Simulation summary

With PET-OMAD-S (machine-learned potential), we obtain for SnSi4Ge5 (Cm) a lowest ω_opt(Γ) (< 0 if imaginary) of 52.67 1/cm.